DFT results

vdW-DF3-opt2 run on Mn2Ti Laves phase finished: μ_spin(Ti) = 0.00 Bohr magnetons, μ_spin(Mn) = 0.00 Bohr magnetons